Calculated properties

Zr5AgSb3 [P63/mcm] by r²SCAN => bulk modulus 121 GPa